compound; symmetry; lab value; method; result
Na2Er2B2TeO10; #14; -; DFT-r2SCAN; "crystal density 5.71 g/cm^3; energy above the lowest-energy combination of other phases -19 meV/atom"
HgInPSe; #160; -; DFT-r2SCAN; "crystal density 6.45 g/cm^3; energy above the lowest-energy combination of other phases 22 meV/atom; E_coh per atom 2.53 eV per atom"
PbO2; #62; "PbO2 (P42/mnm): cohesive energy = 970.7 kJ/mol (298.15 K, atomisation enthalpy at 298 K); PbO2 (phase not stated): density = 9375 kg/m³ (tetragonal)"; r²SCAN+rVV10; "crystal density 10.08 g/cm^3; energy above the lowest-energy combination of other phases 58 meV/atom; E_coh per atom 3.90 eV per atom; Fermi-level density of states 0.01 per eV per atom"
ZrCo4Al; #216; -; DFT-r2SCAN; "crystal density 7.52 g/cm^3; energy above the lowest-energy combination of other phases 79 meV/atom; E_coh per atom 4.96 eV per atom; Fermi-level density of states 1.18 per eV per atom"